Calculated properties

| Formula | Space group | Functional | Result |
|---|---|---|---|
| ZnAl2SiN4 | I-42m | r2SCAN | high-frequency dielectric constant ε$_∞$ (r2SCAN) 4.56 |
| KUS$_3$ | I4/mcm | HSE06 | calculated smallest direct gap 1.68 eV; calculated E$_g$ (with SOC) 1.38 eV |
| HfRuSi | P-62m | r2SCAN | magnetic moment per atom 0.00 μB per atom |
| Sc3AlN2 | P63/mmc | isotropic Eliashberg theory in r2SCAN | isotropic Eliashberg T$_c$ (r2SCAN, SOC-corrected where applicable) 1.1 K |